First-principles data

We ran LAK on r2SCAN geometries on BP (space group F-43m) doped with Be to 1.3×10²¹ cm⁻³ (3.12% substitution of B) (periodically doped with neutral impurities, r2SCAN cell parameters from before doping, excluding SOC) (remark: not checked against measurements) and found that its ΔE_C on doping, lowest sublevel of the split edge is 0.082 eV, its spectral weight of the lowest sublevel of the split CBM is 89 %, its E(2nd-lowest split CBM level, doped) − E_CBM(undoped) is 0.207 eV and its unfolded spectral weight of the second-lowest component of the split conduction band minimum is 9 %.
When C-doped InSb (F-43m, 9.0×10²⁰ cm⁻³, 6.25% of In sites substituted) (non-SOC calculation, ordered array of charge-neutral dopants, undoped r2SCAN+rVV10 cell parameters) is calculated with LAK on r2SCAN geometries (remark: not checked against measurements; its carriers are neither clearly free nor bound; the conduction band edge is ill-defined), the shift of the lowest majority-spin component of the split CBM relative to the undoped CBM is -0.882 eV, the spectral weight (lowest level of the split CB edge, majority spin) is 55 %, the doping-induced shift of the second-lowest majority-spin CBM sublevel is 0.893 eV and the majority-spin weight of the second-lowest level split from the CBM is 40 %.